Computed values

compound; space group; theory; density of states at the Fermi level [per eV per atom]
cubic MgRhPtAl; F-43m; r2SCAN meta-GGA; 0.43
tetragonal CaCoAs2; P4/nmm; r2SCAN meta-GGA; 0.45
monoclinic ScHfPd3; C2/m; r2SCAN meta-GGA; 0.44
trigonal ZrPd2P2; P-3m1; r2SCAN meta-GGA; 0.65
trigonal Ba5Sr2Au2; P-3m1; r2SCAN meta-GGA; 0.97
YbPt2; Fd-3m; r2SCAN meta-GGA; 1.18
orthorhombic FeCo5Al6; Cmmm; r2SCAN meta-GGA; 0.18
Pt7InAs2; I4/mmm; r2SCAN meta-GGA; 0.28
orthorhombic Fe3NiPt4; Pmma; r2SCAN meta-GGA; 0.46
hexagonal Zr3Rh2AuZn3; P-62m; r2SCAN meta-GGA; 0.64
NiAuZn4; C2/m; r2SCAN meta-GGA; 0.32
orthorhombic LaRu2Al3; Cmcm; r2SCAN meta-GGA; 0.64
tetragonal Ti4PdCu; P4/mmm; r2SCAN meta-GGA; 0.43
orthorhombic HfZrCo; Fddd; r2SCAN meta-GGA; 0.98
tetragonal Cu2HgMnS4; I-42m; r2SCAN meta-GGA; 0.35
orthorhombic Co5Ni2Pt; Pmmn; r2SCAN meta-GGA; 0.65